L11 CuPt, neutral missing platinum atom (V_Pt), 32 atoms per supercell
functional: DFT-r2SCAN
density of states within about 0.4 eV of the Fermi level: 0.498 states/eV per atom

diamond-cubic Ge (space group Fd-3m)
functional: DFT-PBEsol
density of states within about 0.4 eV of the Fermi level: 0.040 states/eV per atom
shear modulus (Hill average): 48.41 GPa
Young's modulus (Hill average): 117.4 GPa
elastic constant C11: 116.2 GPa
elastic constant C12: 44.02 GPa
elastic constant C44: 58.91 GPa
experiment: shear modulus = 52 GPa (300 K), Young's modulus = 141 GPa (orientation average), C11 = 129 GPa (single crystal, 300 K), C12 = 48.3 GPa (single crystal, 298 K), C44 = 67.7 GPa (diamond structure, 298 K)

copper
functional: DFT-PBE
density of states within about 0.4 eV of the Fermi level: 0.319 states/eV per atom

δ-niobium dihydride
functional: DFT-PBE
density of states within about 0.4 eV of the Fermi level: 0.361 states/eV per atom

ordered NbMoGe1.5Si2.5 (space group Amm2, No. 38), neutral missing germanium atom (V_Ge) (site 3 of 3), 36 atoms per supercell
functional: DFT-PBEsol
density of states within about 0.4 eV of the Fermi level: 0.395 states/eV per atom

Ni2Fe (space group I4/mmm, No. 139)
functional: DFT-r2SCAN
density of states within about 0.4 eV of the Fermi level: 0.709 states/eV per atom
spin polarisation near the Fermi level: -60.50 %
largest spin moment on one atom: 2.920 μB

CuAgCo (space group P3m1, No. 156), manganese-for-cobalt substitution (Mn_Co), Mn doping level: 25%
functional: DFT-PBEsol
remark: not the ground state
density of states within about 0.4 eV of the Fermi level: 0.792 states/eV per atom
spin polarisation near the Fermi level: -51.57 %
net spin moment of the cell: 8.134 μB
largest spin moment on one atom: 3.348 μB

HfTaSe2Te2 (space group Pm)
functional: PBE+D3(BJ)
density of states within about 0.4 eV of the Fermi level: 0.447 states/eV per atom

Fe9Y2Gd (space group R3m, No. 160)
functional: DFT-PBE
density of states within about 0.4 eV of the Fermi level: 1.073 states/eV per atom
spin polarisation near the Fermi level: -24.11 %
largest spin moment on one atom: 6.590 μB

NiCoMoSi3 (space group R3m, No. 160), iron-for-cobalt substitution (Fe_Co), Fe doping level: 14.3%
functional: DFT-PBE
remark: doubtful: the average over energy may be far from the value at the Fermi level itself, and can even change the other way
density of states within about 0.4 eV of the Fermi level: 0.518 states/eV per atom

Mo2WNbSe8 (space group P-6m2, No. 187), neutral tungsten-on-molybdenum antisite defect (W_Mo), 36 atoms per supercell
functional: GFN1-xTB (tight binding)
density of states within about 0.4 eV of the Fermi level: 0.294 states/eV per atom

ordered Hf0.75Zr0.25N (space group Pm-3m, No. 221), sulfur-for-nitrogen substitution (S_N) (next to 4 Hf and 2 Zr), 1 of 16 replaced
functional: SCAN
density of states within about 0.4 eV of the Fermi level: 0.298 states/eV per atom

Ge3Si3C2 (space group P3m1)
functional: GFN1-xTB (tight binding)
density of states within about 0.4 eV of the Fermi level: 0.169 states/eV per atom

Re3MoS4Te4 (space group R3m, No. 160)
functional: DFT-PBEsol
remark: doubtful
density of states within about 0.4 eV of the Fermi level: 0.245 states/eV per atom

bct elemental tin (space group I4/mmm, No. 139), lead on a lattice site (Pb_Sn), Pb doping level: 3.12%
functional: vdW-DF-cx
density of states within about 0.4 eV of the Fermi level: 0.566 states/eV per atom

Sb4As3Br3 (space group P-1), Se substituting for Br (next to 6 Sb), 1 in 9
functional: PBE+D3(BJ)
density of states within about 0.4 eV of the Fermi level: 0.218 states/eV per atom